Simulation summary

Calculations on the H interstitial complexed with In-site Si (Hᵢ–Si_In) in InP (charge +1, spin 1/2, about C3v symmetry, nucleus: In with 4 P at 2.55 to 2.56 Å, 6.23 Å from the atom with the most spin, mean of 3 alike) with DD-PBE0 on HSE06 geometries (remark: this charge is never the stable one; the isotropic part lacks core polarization) yield an indium-115 isotropic HFC constant of 31.4 MHz and a b(¹¹⁵In) (A∥ = a + 2b) of 2.06 MHz. Calculations on O-site N complexed with In-site Mg (N_O–Mg_In) in bixbyite In₂O₃ (charge +2, spin 1, on the In site with 6 O at a mean 2.19 Å, about C1 symmetry, nucleus: In with 5 O at 2.09 to 2.19 Å and 1 N at 2.55 Å, 2.55 Å from the atom with the most spin) with HSE (remark: the isotropic part lacks core polarization) yield an indium-115 isotropic HFC constant of -22.0 MHz and a b(¹¹⁵In) (A∥ = a + 2b) of 5.94 MHz. With PBEsol on HSE06 geometries, we obtain for the Cr interstitial complexed with substitutional In (Crᵢ–In_Si) in Si (charge 0, spin 5/2, about C3v symmetry, nucleus: In with 4 Si at 2.45 to 2.60 Å and 1 Cr at 2.64 Å, part of the defect, 2.64 Å from the atom with the most spin) (remark: rough, as it's sensitive to the k-mesh; the isotropic part lacks core polarization) an indium-115 isotropic HFC constant of -5.77 MHz and a b(¹¹⁵In) (A∥ = a + 2b) of -4.06 MHz.